1. Rb8BaLa6HfO16 (C2/m): r²SCAN+rVV10 magnetic moment 0.00 μ_B/atom
2. monoclinic HfZr3Mn4Si4 (Pm): r²SCAN magnetic moment 0.00 μ_B/atom
3. cubic Gd3Cu2Al3O12 (Ia-3d): r²SCAN+U (remark: the magnetic order is undecided) magnetic moment 0.00 μ_B/atom
4. BaSnO2 (P21/c): r²SCAN magnetic moment 0.00 μ_B/atom
5. Li4CaMg2Ge2N6 (P-1): r²SCAN magnetic moment 0.00 μ_B/atom
6. CdZnP4 (P21/c): r²SCAN magnetic moment 0.00 μ_B/atom
7. GaAl3Te6 (P21): r²SCAN+rVV10 magnetic moment 0.00 μ_B/atom
8. Bi4Hf3S12 (C2/m): HSE06+D3 magnetic moment 0.00 μ_B/atom
9. triclinic (C16H17ONSe)(C16H17O2N) (P1): r²SCAN+D4 magnetic moment 0.00 μ_B/atom
10. orthorhombic Cs6Rb3Al3H4F14 (Immm): r²SCAN magnetic moment 0.00 μ_B/atom
11. monoclinic ScHf7TiN11 (Cm): PBEsol magnetic moment 0.00 μ_B/atom
12. tetragonal Hf3W2NiCu3 (I4mm): r²SCAN magnetic moment 0.00 μ_B/atom